Formula & Symmetry & Case & Method & Remark & Result & expt. \\
\hline
CdMgZn2O4 & Amm2 & - & PBEsol & - & formation energy -1.63 eV/atom & - \\
C5 Nb2 Ta1 W3 & Cm, #8 & - & optB88-vdW & - & V/N 11.8 A^3/atom & - \\
Ge4 Si3 & Cm, #8 & neutral antisite germanium on the silicon sublattice (GeSi) (site 6 of 6), 42-atom cell & PBEsol & - & mean outward displacement of first-shell atoms from the defect site 0.040 Å; largest host-atom relaxation distance 0.046 Å & - \\
Cd2 S4 Se1 Zn3(11$\bar{2}$0) & R3m, #160 & 6.0 Å film & LDA & - & IP 6.29 eV & - \\
Cd1 Mg2 Se6 Zn3 & P31m, #157 & - & PBE+D3(BJ)+U & - & calculated band gap 1.61 eV & - \\
Pt1 Se1 Te1 & P3m1, #156 & - & r²SCAN+D3(BJ)-ATM & - & V/N 22.8 A^3/atom & - \\
C1 Hf2 N2 Zr1 & P$\bar{3}$m1, #164 & neutral antisite zirconium on the hafnium sublattice (ZrHf), 24-atom cell, from the pure elements & SevenNet-0 (machine-learned potential) & - & E$_{form}$ 0.19 eV & - \\
C1 N1 Ti2 & Imm2, #44 & - & PBE & doubtful & density of electronic states g(E) within roughly 0.4 eV on either side of the Fermi level 0.610 states/eV per atom & - \\
α-quartz germanium oxide(0001) & - & 5.6 Å film & HSE06@PBE & - & IP 9.33 eV & - \\
HfSiO$_{4}$ (hafnium orthosilicate) & F$\bar{4}$3m, #216 & silver-for-silicon substitution (AgSi), 1 in 4 & r2SCAN & - & net magnetic moment of the simulation cell (spin only) 1 Bohr magnetons; max. atomic spin moment m$_{s}$ 0.196 Bohr magnetons & - \\
In2PSb & P-4m2 & - & SevenNet-l3i5 (machine-learned potential) & - & V/N 31.4 A^3/atom & - \\
BaNi2PAs & I4mm & - & PET-OMat-S (machine-learned potential) & - & C$_{44}$ 33.75 GPa & - \\
aluminium trichloride & C2/m & two-dimensional crystal, N = 5 layers & PBE+D3(BJ) & - & calculated band gap 5.20 eV & - \\
half-Heusler ScPdSb(1 1 0) & - & 8.9 Å film & r2SCAN & - & conduction band minimum below the vacuum level 3.68 eV & - \\
ordered Ga$_{0.8}$Al$_{0.2}$P(1 0 0) & Imm2, #44 & 7.8 Å film & PBE & - & average nearest-neighbor distance 2.355 Å; film thickness (nucleus to nucleus) 6.284 Å; shortest interatomic distance d$_{min}$ 2.340 Å & - \\
Bi1 Zn1(0 0 1) & Pbca, #61 & 8.3 Å film & PBEsol & - & surface energy per unit area 0.22 J/m2 & - \\
Hf2 S1 Se4 Sn2 Te3 & - & sheet & LDA & - & density of electronic states g(E) within roughly 0.4 eV on either side of the Fermi level 0.315 states/eV per atom & - \\
HfZrO4 & P21 & (001) surface, 5.3 Å film & PBE & - & conduction band minimum below the vacuum level 1.73 eV & - \\
hcp Al & P63/mmc & neutral H interstitial, 48-atom cell & r2SCAN & doubtful & density of electronic states g(E) within roughly 0.4 eV on either side of the Fermi level 0.404 states/eV per atom & - \\
Al1 Cu1 & P$\bar{6}$m2, #187 & - & PBEsol & doubtful & density of electronic states g(E) within roughly 0.4 eV on either side of the Fermi level 0.229 states/eV per atom & - \\
Ge1 S1 Se3 Sn1 & - & aluminum-for-germanium substitution (AlGe) in a sheet, 25% Al & WC & doubtful & net magnetic moment of the simulation cell (spin only) 0.004 Bohr magnetons; max. atomic spin moment m$_{s}$ 0.001 Bohr magnetons & - \\
GeAsSe & - & sheet & LDA & - & conduction band minimum below the vacuum level 4.04 eV & - \\
Bi$_{2}$Te$_{3}$ (bismuth(III) telluride) & R$\bar{3}$m, #166 & sheet, 2 layers & r²SCAN+D3(BJ) & - & conduction band minimum below the vacuum level 4.34 eV & Bi2Te3 (R-3m): electron affinity = 5.2 eV \\
As3 Co4 Sb1 Ti4 & P$\bar{4}$3m, #215 & niobium-for-titanium substitution (NbTi) (site 1 of 2), 1 in 8 & r²SCAN+SOC & doubtful: it includes the strain energy of another functional's geometry & substitutional energy 1.46 eV & - \\